- gas-phase reaction AlH(CH3)Cl → AlCl + CH4: RPBE//PBE0-D3(BJ) (remark: not checked against measurements) ΔHr(T = 298 K) 40.1 kJ mol⁻¹
- reaction Mo(N(CH3)2)4(g) + 8 SiHCl3(g) → MoSi2(s) + 6 SiCl4(g) + 4 CH3NCH2(g) + 6 H2(g): ωB97M(2) with measured sublimation enthalpies and rev-vdW-DF2's formation energy of the solid (remark: the same calculation in ωB97M-V missed its lab check) ΔrH(298 K) 0.82 eV
- Al on W's site in a stack of orthorhombic Hf0.5Zr0.5O2 between W(001) electrodes, electrode plane in contact with the oxide, interface 1, first shell of 2 Hf + 8 W, defect coverage 7.5×10¹³ cm⁻²: LAK (remark: one site in one model; another form of the defect shifts it differently; only its sign was checked against measurements) ΔΦe, positive for increasing effective work function -0.11 eV
- gas-phase oxidative addition Pt(CH3)2(cod) + NH3 → PtH(CH3)2(NH2)(cod), cod: 1,5-cyclooctadiene: ωB97M-V//ωB97X-D3(BJ) Eckart transmission coefficient for the highest-energy transition state at 100 °C 2.2, Eckart transmission coefficient for the highest-energy transition state at 200 °C 1.6, Eckart transmission coefficient for the highest-energy transition state at 300 °C 1.4, Eckart transmission coefficient for the highest-energy transition state at 400 °C 1.3
- extra H atom at an interstitial site in an amorphous Ta2O5 stack between TiN(001) electrodes, O-enriched by 5.2 per nm², 10.4 Å off the electrode's outermost plane at interface 2, located in a-Ta2O5, 8.6×10¹³ per cm²: r2SCAN meta-GGA (remark: one site in one model; includes a wider rearrangement of the stack; only one void was searched; not checked against measurements) formation energy with EF at the electrode Fermi level, relative to H2 molecules -0.11 eV
- ZnInGaO4 (R3m), Au on Zn's site: DD-RSH-CAM (remark: spin-orbit coupling matters here, and is left out; less sure for a partly filled d or f shell; the host's gap may be too wide; this method missed its lab check) (+/2+) thermodynamic transition level above the valence band edge 1.45 eV, (+/2+) thermodynamic transition level below the conduction band edge 3.02 eV, (0/+) thermodynamic transition level above the valence band edge 2.79 eV, (0/+) thermodynamic transition level below the conduction band edge 1.68 eV, (-/0) thermodynamic transition level above the valence band edge 3.49 eV, (-/0) thermodynamic transition level below the conduction band edge 0.98 eV
- dication [Co(C2H3O2)(H2O)5]²⁺ in water, octahedral, singlet, ligand bound by 1 carboxyl O; ligand, in any protonation state: acetate: B3LYP-D4/C-PCM with no outer waters Co–O coordination distance for the bound carboxyl group 1.874 Å, shortest Co–OH2 bond length 1.901 Å, length of the longest cobalt–water bond 1.947 Å
- β-silicon nitride (P6_3/m, No. 176), Au incorporated on the Si sublattice (Au_Si), charge -2, spin 1/2, about C1 symmetry, nucleus: Si with 4 N at 1.67 to 1.75 Å, 3.14 Å from the atom with the most spin: HSE06 hybrid DFT Voronoi spin population of the atom 0.012 electrons, spin-up minus spin-down p occupation in the atom's PAW sphere 0.002 electrons, d contribution to the site's PAW-sphere spin magnetisation 0.006 electrons
- ruthenium (P6_3/mmc, No. 194), adsorbed N* on the (0001) facet, unreconstructed vicinal (01-19) surface with alternating A and B steps, mean terrace width 10.5 Å, N at the close-packed B step (triangular microfacet), bound to 1 step-edge Ru, one N per 8.1 Å of step length: DFT (PBEsol) Δz above the unrelaxed step-edge atoms 1.49 Å, lateral position relative to the bulk-terminated step edge (lower-terrace side positive) 0.84 Å, minimum N-Ru distance 1.64 Å
- In-Ga-Zn oxide (amorphous, 4:1:1 metal atomic ratio), O atom (bonded to 3 In and 1 Ga; 3.12 Å from the defect) at interstitial H (charge -1; as a hydroxyl; nearest metals In at 2.3 Å, Zn at 2.4 Å, In at 2.5 Å, Zn at 2.5 Å and In at 2.7 Å): r2SCAN meta-GGA (remark: not checked against measurements; a learned potential made the glass; it may ionize in a larger cell; metals trap two of the electrons, and in HSE06 such forms are almost never as stable as charge +1; without the cell's charged background, about 0.2 eV higher per unit of positive charge; with the core hole its sign may differ) initial-state O 1s core-level shift (CLS) from the mean O binding energy in the defect-free film 0.19 eV, O 1s binding energy shift in the initial-state approximation, relative to the same atom without the defect 0.04 eV
- the aqueous reaction CH3C(O)OOH + SiH2(OH)(SiH2SiH3) → CH3COOH + SiH2(OH)(OSiH2SiH3), undissociated molecules at 1 mol/L in pure water, no explicit solvent: LC-ωPBE-D3(BJ)/SMD//B3LYP-D4 (remark: checked against only a few measurements) reaction Gibbs energy ΔrG at 25 °C -516.0 kJ mol⁻¹
- amorphous TiSi2O6, reaction Ti-O + H2O → Ti-OH + H-O of one molecule with one Ti-O bond, at one 1.79 Å bond picked as typical, with the attacked Ti bonded to 4 O, and the leaving O to 1 Si and 1 Ti at an angle of 165° to the bond: rev-vdW-DF2 on r2SCAN+rVV10 geometries (remark: barely checked against measurements; a learned potential made the glass; other bonds change too; probably about 0.2 eV too low, to judge by coupled cluster on molecules; the search is unsure in glasses with a metal; the attacked bond doesn't fully break; counted from a lower form of the glass) relative TS energy ΔETS (w.r.t. the gas-phase reactant and guest-free glass) 0.52 eV